Computed values

formula  space group  case  method  remark  result  observed
Ru-Al compound RuAl  Pm-3m, no. 221  (111) face, outer planes as cut: Ru/Al/Ru/Al at depths of 0.0/0.9/1.7/2.6 Å  rev-vdW-DF2  not checked against measurements  surface energy (at mid-range chemical potentials) 3.55 J/m2; surface energy (Al-poor limit) 3.45 J/m2; surface energy (Al-rich limit) 3.66 J/m2  -
unsupported (111) nanosheet comprising 5 cationic layers of m-HfO2 (P21/c)  -  O → 2 Cl substitution, 1 per 49 Å² on each side  r²SCAN+rVV10  not checked against measurements  surface energy (mean of both faces, relative to the crystal and free HCl and H2O at 0 K) 1.15 J/m2; energy relative to the bulk monoclinic (P21/c) phase and free HCl and H2O at 0 K 348.2 meV per cation; energy change from the bare film (per O replaced by 2 Cl, taking up HCl and giving off H2O, negative if favorable) -1.765 eV; magnitude of the difference between its faces' vacuum levels 0.00 eV; change in ionisation energy from the bare film (from the bulk band edge, mean of both faces) 1.00 eV  -
unsupported (111) nanosheet comprising 5 cationic layers of m-Hf0.5Zr0.5O2 (P21/c)  -  hafnium and zirconium occupying alternate planes, 5 H2O added to each face of the 49 Å² cell  r²SCAN on r²SCAN+rVV10 geometries  the same calculation in r2SCAN+rVV10 missed its lab check  surface energy (mean of both faces, relative to the crystal and free H2O at 0 K) -0.44 J/m2; energy change from the bare film (per H2O taken up, negative if favorable) -1.130 eV  -
free-standing (100) slab of nonpolar orthorhombic (Pbcn) ZrO2 with 8 cation layers  -  orientation given in the axes of a 5.0 × 5.6 × 5.2 Å cell, both faces clean  HSE06 on r²SCAN+rVV10 geometries  not checked against measurements; the Pbcn crystal isn't quite a minimum; it may have no barrier to the lower form; only metastable  surface energy (mean of both faces) 1.97 J/m2; energy relative to the bulk monoclinic (P21/c) phase 559.1 meV per cation; magnitude of the difference between its faces' vacuum levels 0.00 eV  -
free-standing α-Al2O3(11-20) slab (corundum, R-3c) with 6 cation layers  -  orientation given in the axes of a 4.8 × 4.8 × 13.0 Å cell, both faces clean  LDA on r²SCAN+rVV10 geometries  not checked against measurements  surface energy (mean of both faces) 2.40 J/m2; energy relative to the bulk α (corundum, R-3c) phase 444.5 meV per cation; magnitude of the difference between its faces' vacuum levels 0.00 eV  -
Cu-Al compound CuAl2  I4/mcm, no. 140  (111) face, outer planes as cut: Al2/Al/Cu2/Al at depths of 0.0/0.6/0.8/1.0 Å, axes: 6.0 × 6.0 × 4.9 Å  optB88-vdW//rev-vdW-DF2  not checked against measurements  surface energy (at mid-range chemical potentials) 1.22 J/m2  -
V-Al compound VAl3  I4/mmm, no. 139  (110) face, outer planes as cut: Al2/AlV/Al2/AlV at depths of 0.0/1.3/2.7/4.0 Å, axes: 3.8 × 3.8 × 8.3 Å  RPBE//rev-vdW-DF2  not checked against measurements  surface energy (at mid-range chemical potentials) 1.24 J/m2  -
(0001) slab in vacuum with 2 cation layers cleaved from bulk wurtzite ZnO (space group P6_3mc)  -  adsorption of OH⁻ at the positive polar face and H⁺ at the opposite face, each at an areal density of 2 per 36 Å², 2×2 cell  PBEsol on r²SCAN+rVV10 geometries  not checked against measurements  surface energy (mean of both faces, relative to the crystal and free H2O at 0 K) 0.44 J/m2; energy relative to the bulk wurtzite (P63mc) phase and free H2O at 0 K 246.1 meV per cation  -
a free-standing (-201) film of 8 cation layers cut from β (C2/m) Ga2O3  -  indexed on a 12.2 × 3.0 × 5.8 Å cell, bare  one-shot HSE06 on r²SCAN+rVV10 orbitals and geometries  not checked against measurements  surface energy (mean of both faces) 0.95 J/m2; energy relative to the bulk β (C2/m) phase 166.0 meV per cation  -
a free-standing (110) film of 4 cation layers cut from rutile (P42/mnm) GeO2  -  2×1 cell, with 5 H2O taken up on each face per 36 Å² cell  r²SCAN on r²SCAN+rVV10 geometries  the same calculation in r2SCAN+rVV10 missed its lab check  surface energy (mean of both faces, relative to the crystal and free H2O at 0 K) -0.93 J/m2; energy change from the bare film (per H2O taken up, negative if favorable) -0.933 eV  -
Al (775) surface  Fm-3m, no. 225  off-cut from (111), not reconstructed  PBEsol  not checked against measurements  surface energy 1.06 J/m2  Al (Fm-3m): mean surface energy 1.14 J/m² (at 23-32% of melting temperature, possibly oxidized surface, void annealing)
free-standing (11-20) film of 8 cation layers cut from hexagonal (P-3m1) La2O3  -  orientation given in the axes of a 3.9 × 3.9 × 6.1 Å cell, both faces clean  one-shot HSE06 on r²SCAN+rVV10 orbitals and geometries  not checked against measurements  surface energy (mean of both faces) 1.04 J/m2; energy relative to the bulk hexagonal (P-3m1) phase 336.2 meV per cation  -
substrate-free SnO2 film (tetragonal rutile, P42/mnm) with (100) orientation and 3 layers of cations  -  clean surface  r²SCAN on r²SCAN+rVV10 geometries  not checked against measurements  surface energy (mean of both faces) 1.45 J/m2; energy relative to the bulk rutile (P42/mnm) phase 918.6 meV per cation; magnitude of the difference between its faces' vacuum levels 0.00 eV  -
RhSi  Pnma  (102) surface, outer planes as cut: Rh/Rh/Si/Rh at depths of 0.0/0.5/1.1/1.4 Å, axes: 5.6 × 3.1 × 6.4 Å  r²SCAN+rVV10//rev-vdW-DF2  not checked against measurements  surface energy (at mid-range chemical potentials) 2.61 J/m2  -
(0001) slab in vacuum with 2 cation layers cleaved from bulk wurtzite GaN (space group P6_3mc)  -  adsorption of OH⁻ at the positive polar face and H⁺ at the opposite face, each at an areal density of 3 per 35 Å², 2×2 cell  r²SCAN+rVV10  not checked against measurements  surface energy (mean of both faces, relative to the crystal and free H2O at 0 K) 0.29 J/m2; energy relative to the bulk wurtzite (P63mc) phase and free H2O at 0 K 160.4 meV per cation  -
unsupported (100) thin film of I41/amd anatase TiO2 with a thickness of 4 metal-atom layers  -  clean surface  r²SCAN+rVV10  not checked against measurements  surface energy (mean of both faces) 0.90 J/m2; magnitude of the difference between its faces' vacuum levels 0.00 eV  -